First-principles data

formula & theory & shortest C–Ru bond length between adsorbate and surface [angstrom] & shortest H–Ru bond length between adsorbate and surface [angstrom] & maximum C-H bond length within the adsorbate [angstrom] & max. C-C bond length (adsorbate) [angstrom] \\
\hline
CH₂CHCHCH/Ru(101̄5) & rev-vdW-DF2 & 2.08 & 1.81 & 1.22 & 1.48 \\